Calculated properties

crystal & space group & system & method & remark & result \\
\hline
amorphous indium-gallium oxide (1:2 In:Ga) & - & Ga atom (bonded to 4 O at 1.82 to 1.92 Å), melt-quench model no. 8, without defects & r2SCAN with semicore states & such values missed their lab check; a learned potential made the glass & ⁷¹Ga quadrupolar coupling constant C_Q -16.1 MHz \\
(101)-oriented alpha-cristobalite SiO₂ with a silanol number of 4.9 OH/nm2 (all single silanols) & - & reaction Al-O-H* + Sn(NMe2)4 → Al-O-Sn(NMe2)3* + HNMe2 (next cycle's ligand exchange; following O-H* + AlMe3 → O-AlMe2* + CH4 and then O-AlMe2* + H2O → O-AlMe(OH)* + CH4 and then O-AlMe(OH)* + H2O → O-Al(OH)2* + CH4; the grafted Al is bonded to one O and one OH of the surface), A_cell = 1.63 nm² & transition-state theory on rev-vdW-DF2//r2SCAN+rVV10 & r2SCAN+rVV10 missed its lab check on barriers; a barrierless path may exist; a lower path may exist; the products lie above the transition state; the starting surface has a lower form & log10(k/s⁻¹) from the adsorbed state at 100 °C 11.5; log10(k/s⁻¹) from the adsorbed state at 200 °C 11.8; log10(k/s⁻¹) from the adsorbed state at 300 °C 12.0; log10(k/s⁻¹) from the adsorbed state at 400 °C 12.1 \\
HfO₂ & #29 & Ti dopant on a Hf site, charge +1, spin 1/2, about C1 symmetry, nucleus: Ti with 7 O at 1.89 to 2.26 Å, part of the defect, 2.14 Å from the atom with the most spin & PBEsol on HSE06 geometries & transition-metal guests' couplings missed their lab check; a lower, rearranged state exists; the electron may be partly the host's own; the orbital term is left out, and may be large & A_dip(⁴⁷Ti) (A∥ = A_iso + 2A_dip) -0.09 MHz \\
non-crystalline Hf₂Si₂O₅N₂ & - & reaction Si-O + HCl → Si-Cl + H-O of one molecule with one Si-O bond, representative scissile bond of 1.67 Å, attacked Si center bearing 2 O and 2 N, departing O 2-fold coordinated by Si with a bond angle of 129° & rev-vdW-DF2 on r2SCAN+rVV10 geometries & the same calculation in r2SCAN+rVV10 missed its lab check on reaction energies; a learned potential made the glass; other bonds change too; the search is unsure in glasses with a metal & ΔE_rxn (vs. free molecule + empty glass, negative = favourable) 0.94 eV \\
amorphous indium-gallium oxide (2:1 In:Ga) & - & In atom (bonded to 6 O; 2.77 Å from the defect) at an O vacancy (charge +2; the missing O was bonded to 2 In and 1 Ga; nearest metals Ga at 2.6 Å, In at 2.6 Å, In at 2.8 Å, In at 3.2 Å and In at 3.4 Å) & DFT-r2SCAN & such values missed their lab check, which had only other elements; a learned potential made the glass; includes a lasting rearrangement of the glass & quadrupole coupling constant C_Q of ¹¹⁵In 302 MHz; EFG tensor asymmetry 0.89 \\
AlN & - & vacancy-Hf pair (V_{N}–Hf_{Al}), charge -1, spin 1/2, about C1 symmetry, nucleus: Hf with 4 N at 2.09 to 2.93 Å, part of the defect and with the most spin & r2SCAN on HSE06 geometries & hardly checked against measurements for such a metal; the orbital term is left out, and may be large; the isotropic part lacks core polarization & isotropic hyperfine coupling constant of ¹⁷⁷Hf 65.7 MHz; ¹⁷⁷Hf anisotropic hyperfine parameter b (A∥ = a + 2b) 27.3 MHz \\
amorphous InGaZnO_x (In/Ga/Zn molar ratio 1/3/6) & - & O atom (neighbours Ga at 1.91 Å (which has 3 O), Zn at 1.93 Å (4 O), Zn at 2.00 Å (4 O), Zn at 2.00 Å (4 O); 3.81 Å from the defect) at an O vacancy holding one H (charge 0; as H on metal; the missing O was bonded to 1 In, 1 Ga and 1 Zn; nearest metals Ga at 2.1 Å, Zn at 2.2 Å, In at 2.2 Å, Zn at 3.3 Å and Zn at 3.5 Å) & HSE06 on r2SCAN geometries & not checked against measurements; a learned potential made the glass; it may ionize in a larger cell; this form is never the stable one in HSE06 & ¹⁷O isotropic hfcc -80.6 MHz; smallest-magnitude principal value of the ¹⁷O hyperfine tensor -70.7 MHz; intermediate-magnitude ¹⁷O A-tensor principal component -71.1 MHz; largest-magnitude principal value of the ¹⁷O hyperfine tensor -99.9 MHz \\
CH₃CH₂I adsorbed on the (111) face of iridium with an existing adlayer of 3.1 acac/nm² & - & 1.61 nm² cell, acac: acetylacetonate & RPBE//rev-vdW-DF2 & the same calculation in rev-vdW-DF2 missed its lab check on clean surfaces; the layer has a lower arrangement that the search missed; the search may have missed a lower arrangement of the layer; the clean surface's cell may differ in width; it binds differently on the clean surface & change in E_ads with respect to the pristine surface (positive = less strongly bound) 0.27 eV \\
monoclinic ZrO₂ & - & Tc dopant on a Zr site, charge -1, spin 1, about C1 symmetry, nucleus: O with 2 Zr at 2.04 to 2.13 Å and 1 Tc at 2.10 Å, 2.1 Å from the atom with the most spin & DFT-HSE06 & - & smallest-magnitude principal value of the ¹⁷O hyperfine tensor -2.30 MHz; ¹⁷O principal hyperfine coupling constant (middle by magnitude) 3.49 MHz; largest-magnitude principal value of the ¹⁷O hyperfine tensor 5.50 MHz; A_iso^core(¹⁷O) 0.94 MHz \\
Pca2_1 Hf₀.₅Zr₀.₅O₂:(Al,Sc) with 3.12% Al and 3.12% Sc on the cation sublattice and 1.56% charge-compensating V_O on the O sublattice & - & zero stress, single Hf₁₅Zr₁₅AlScO₆₃ SQS, homogeneous polarization switching via Pbcm, O ions crossing the cation planes & DFT-r2SCAN & not checked against measurements & ferroelectric switching energy barrier 148.7 meV per formula unit; relative energy of the reversed state (initial state = 0, dopants not redistributed) 0.2 meV per formula unit; Psp (half the switching charge along c) 71.9 μC/cm2 \\
alpha-Al₂O₃ & #167 & Ta interstitial, charge -1, spin 1, about C1 symmetry, nucleus: Al with 3 O at 1.78 to 1.90 Å, 2.61 Å from the atom with the most spin & PBEsol on HSE06 geometries & this charge is never the stable one; the ground state is unsure; the isotropic part lacks core polarization & ²⁷Al isotropic hyperfine coupling constant 58.2 MHz; ²⁷Al dipolar hyperfine coupling b (A∥ = a_iso + 2b) 5.96 MHz \\
alpha-quartz GeO2 & P3121 & interstitial Co, in the lowest form on its migration path & DFT-r2SCAN & a rival form or path lies close; not checked against measurements & relaxation volume in charge state +2 with the Fermi level at the valence band maximum 7.5 Å^3; relaxation volume of the defect with charge +2, electron chemical potential at the CBM 20.9 Å^3 \\
the aqueous oxidation of the Si-H bond of SiH-H on an edge of a ten-atom cage cut from silicon and capped with H, as on a (100) face (a cluster model of silicon) by H2SO5 & - & 3 further explicit waters, etchant at 1 mol/L, its parts already together, one-step oxidation & B3LYP-D4/C-PCM & this method missed its lab check; B3LYP-D4 and ωB97M-V disagree, so the saddle may be misplaced & free energy rise between the two structures that determine the ωB97M-V barrier (25 °C) 102.6 kJ/mol \\
reaction Al(MeCp)I2* → AlI2* + (MeCp)* on Al-terminated D023-ZrAl3(110) & - & - & harmonic transition-state theory on RPBE//rev-vdW-DF2 & - & log10 of the rate constant of the forward reaction in s⁻¹ at 200 °C 10.8; log10 of the rate constant of the forward reaction in s⁻¹ at 300 °C 11.1; log10 of the rate constant of the forward reaction in s⁻¹ at 400 °C 11.3; log10 kb (s⁻¹ per site, unit coverages) at 300 °C 6.8; log10 of the reactive sticking coefficient at 300 °C 0.0 \\
decomposition of adsorbed Zn(C₂H₅)₂ to adsorbed Zn(C₂H₅) and C₂H₅ over the molybdenum (110) surface with 3.6 preadsorbed C₂H₅ per square nanometer & - & slab cell with a surface area of 1.12 nm² & harmonic transition-state theory on RPBE//rev-vdW-DF2 & the layer rearranges into a higher form than its reference, and a lower one may exist; an adsorbed state may be short-lived; may be too fast, as any rise to the separated fragments isn't counted; the reactant is unbound in this method, so this means little & log10 of the rate constant of the forward reaction in s⁻¹ at 200 °C 13.0; log10 of the rate constant of the forward reaction in s⁻¹ at 300 °C 13.1; log10 of the rate constant of the forward reaction in s⁻¹ at 400 °C 13.1 \\
thermal ALD of CoSi on Co/Si-terminated CoSi(100) from Co(iPr-amd)2, then SiH4, then H2 & - & doses: 10 Pa for 2 s then 100 Pa for 10 s then 100 Pa for 10 s, with 5 s purges, iPr-amd: N,N'-diisopropylacetamidinate & a mean-field microkinetic model on r2SCAN+rVV10//rev-vdW-DF2 (worse than guessing on published processes) & this model missed its lab check; growth from the precursor alone may be false; the precursor already loosens a ligand as it lands; the model has no sink for the precursor's carbon, so any that stays limits growth; the precursor may be bound too weakly, as this method favours another spin; the slab's lower magnetic state isn't used; no growth of CoSi, with solid Si3N4 favoured; that may be false, as this functional puts deposition too far uphill & net GPC (Co, 100 °C) 0.070 atoms/nm²; net GPC (Si, 100 °C) 0.14 atoms/nm² \\
single Zr atom adsorbed on Rh(100) & - & - & r2SCAN+rVV10 & the program warned about an electronic state & shortest distance to an Rh atom at the most stable adsorption site 2.51 Å; vertical adatom height in the most favourable adsorption site, referenced to the clean surface's outermost atom 1.70 Å; net atomic charge from Bader analysis at the most stable site 1.41 e; absolute value of the Hirshfeld-projected spin moment on the adatom, most stable site 0.00 μB \\
transition state of the gas-phase ligand exchange Ti(N(CH3)2)2Cl2 + Si2H6 → TiH(N(CH3)2)2Cl + SiH3SiH2Cl & - & via the spin-singlet route & ωB97X-D3(BJ) & - & r(Si–Cl) for the bond being formed 2.28 Å; Mayer bond order between the bond-forming Si and Cl atoms 0.69 \\
amorphous In-Ga-Zn oxide (In:Ga:Zn = 1:4:1) & - & O atom (bonded to 2 Ga and 1 Zn; 2.61 Å from the defect) at interstitial H (charge -1; as H on metal; nearest metals Ga at 1.6 Å, Zn at 1.8 Å, Ga at 2.8 Å, Ga at 2.9 Å and In at 3.1 Å) & HSE06 on r2SCAN geometries & such values missed their lab check; a learned potential made the glass; usually not the lowest form at this charge; includes a lasting rearrangement of the glass & C_Q(¹⁷O) 4.81 MHz \\
CH₂OH adsorbed on the Ru(0001) surface precovered with 9.8 × 10^14 CO/cm² & - & slab cell with a surface area of 1.02 nm² & rev-vdW-DF2 & - & nearest surface Ru distance from adsorbate C 2.15 Å; nearest surface Ru distance from adsorbate H 2.00 Å; nearest surface Ru distance from adsorbate O 2.26 Å; longest C–H bond in the adsorbed species 1.14 Å; C-O bond length of the adsorbed species 1.45 Å; O-H bond length of the adsorbed species 0.98 Å \\
an As vacancy near the interface of pseudomorphic Al0.25Ga0.75As on GaAs(001) & - & 6.4 Å into the GaAs from interface 1, at a site bonded to 4 Ga & DFT-r2SCAN & one site in one model; the defect moves or rebonds away from this site; not converged with the cell's size; the same calculation in HSE06 missed its lab check & defect effective U parameter centered on charge state -1 0.33 eV; defect effective U parameter centered on charge state -2 -0.24 eV \\
(1̄11) crystal plane of beta-phase ZrF₄, as a surface & - & ligand transfer F* + Al(C2H5)3 → C2H5* + AlF(C2H5)2, which hands C2H5 to a top Zr atom (originally bonded to 6 F), 1.80 nm² slab cell & rev-vdW-DF2//r2SCAN+rVV10 & not checked against measurements & energy of the deepest well located, relative to the separated reactants -1.27 eV; energy of the separated products relative to the most strongly bound state found 1.45 eV \\
amorphous indium-gallium oxide (1:5 In:Ga) & - & O atom (bonded to 4 Ga; 2.56 Å from the defect) at interstitial H (charge +1; as a hydroxyl; nearest metals Ga at 2.3 Å, Ga at 2.5 Å, Ga at 2.5 Å, Ga at 2.7 Å and Ga at 3.2 Å) & DFT-r2SCAN & not checked against measurements; a learned potential made the glass; without the cell's charged background, about 0.2 eV higher per unit of positive charge; with the core hole its sign may differ & O 1s binding energy shift without final-state effects, relative to the O average in the defect-free film 0.07 eV; initial-state O 1s core-level binding energy shift relative to the same atom in the defect-free structure 0.05 eV \\
bixbyite In2O3 & Ia-3 & Ga on In's site next to a vacancy of In, in its lowest form at each charge & DD-r2SCAN & not checked against measurements & lowest eigenvalue of the elastic dipole tensor in charge state -1, with the Fermi level at the VBM (positive for lattice expansion) -16.0 eV; intermediate principal component of the defect elastic dipole in charge state -1, Fermi energy at the valence-band maximum, positive for a defect that expands the host -7.4 eV; largest principal value of the elastic dipole tensor in charge state -1 with the Fermi level at the VBM (positive for lattice expansion) -4.4 eV \\